First-principles data

ZrHfC2 [Pmmn] by DFT-PBEsol -> formation energy -0.97 eV/atom
PbHfCSn [#160] by LAK (remark: doubtful: it includes the strain energy of another functional's geometry) -> formation energy 0.24 eV/atom
LaYAl2O6 [#123] by SevenNet-0 (machine-learned potential) -> formation energy -3.28 eV/atom
Re24Ni4Al [#217] by DFT-PBE -> formation energy 0.01 eV/atom
Sc2InAlN4 [#123] by DFT-PBEsol -> formation energy -1.23 eV/atom
aluminium tantalate [#109] by DFT-r2SCAN -> formation energy -3.21 eV/atom
manganese gallium oxide [#227] by LAK (remark: doubtful: it includes the strain energy of another functional's geometry) -> formation energy -2.20 eV/atom
NbWFe2Ga4Ge4 [#121] by MACE-MPA-0 (machine-learned potential) (remark: not the ground state) -> formation energy -0.06 eV/atom
SrAg2O2 [#141] by DFT-PBEsol -> formation energy -1.17 eV/atom
W2TeO9 [#65] by DFT-PBE -> formation energy -1.66 eV/atom
YIn4N5 [#71] by DFT (LDA) (remark: doubtful: it includes the strain energy of another functional's geometry) -> formation energy -0.39 eV/atom
TaNbCSi [#160] by TPSS (remark: doubtful: it includes the strain energy of another functional's geometry) -> formation energy -0.45 eV/atom